Computed values

* Mg3Cd3SeTe5 in P3m1: PET-MAD-S 1.6 (machine-learned potential) lowest optical phonon at the zone centre (negative if imaginary) 17.80 cm⁻¹
* HfZrSe4 in C2/m, +2.25% shear strain between [010] and [001]: PET-OMat-S+D3(BJ) (machine-learned potential) lowest optical phonon at the zone centre (negative if imaginary) 63.06 cm⁻¹